Computed values

ZnMgH3F (No. 38)
functional: PET-MAD-S 1.6 (machine-learned potential)
formation energy: -0.83 eV per atom

CaPbSn2O6 (Amm2)
functional: MACE-MPA-0 (machine-learned potential)
formation energy: -1.93 eV per atom

SiGe (No. 194)
functional: MS2
formation energy: 0.46 eV per atom

Ta2O5 (No. 139)
functional: SevenNet-0+D3(BJ) (machine-learned potential)
formation energy: -2.71 eV per atom
experiment: Ta2O5 (phase not stated): formation enthalpy -489 kcal/mol, or -3.029 eV/atom (298 K)

LiNa4F5 (No. 139)
functional: r2SCAN
formation energy: -2.96 eV per atom

Zr7N4O8 (No. 2)
functional: PBEsol
formation energy: -2.87 eV per atom

In2NP (No. 164)
functional: PET-OMat-S (machine-learned potential)
formation energy: 0.41 eV per atom

Al2AsNO8 (No. 16)
functional: PBE+D3(BJ)
formation energy: -1.27 eV per atom